First-principles data

SrTl4Br6 [R-3c]
functional: r2SCAN+rVV10
magnitude of e²qQ/h at the Br site: 22.5 MHz
maximum bromine nuclear quadrupole resonance (NQR) frequency: 12.2 MHz

Y4Si2C [C2/m]
functional: r2SCAN
net magnetic moment μ: 0.3 Bohr magnetons per atom

Y8C3OS4 [R-3m]
functional: r2SCAN
spectral extent of optical hyperbolicity: 0.00 eV
average interband dielectric loss factor ε″ over the 800–2500 nm band: 1.2

Ir3Ge4 [C2/m]
functional: r2SCAN
shear modulus μ: 52.3 GPa
E-modulus: 140 GPa
Poisson ratio: 0.34
ρ_calc: 11.7 g/cm^3
bulk modulus (K): 145 GPa
Ranganathan–Ostoja-Starzewski anisotropy index: 1.9

Ir2Mg2Si [P4/mbm]
functional: r2SCAN
Ir–Si nearest-neighbor distance: 2.33 Å
Mg–Ir nearest-neighbor distance: 2.71 Å

Al8PtSc2 [P4/mmm]
functional: r2SCAN
average interband dielectric loss factor ε″ over the 800–2500 nm band: 24

AlMoMn2 [P4/mmm]
functional: r2SCAN
magnitude of e²qQ/h at the Mo site: 2.03 MHz
maximum molybdenum nuclear quadrupole resonance (NQR) frequency: 0.609 MHz
principal component of the electric field gradient at the aluminum site: -1.86 ×10²¹ V/m²
ηQ(Al): 0.00
magnitude of e²qQ/h at the Al site: 6.58 MHz
maximum aluminum nuclear quadrupole resonance (NQR) frequency: 1.97 MHz

Sn2CaS3 [I4/mmm]
functional: r2SCAN shifted to the HSE06 gap
long-wavelength refractive index: 4.08
ε_inf: 16.7
n at 589 nm: 4.45
static electronic birefringence: 0.997
birefringence at a wavelength of 589 nm: 0.500
photon energy at which the direct absorption coefficient reaches 1 μm⁻¹: 0.57 eV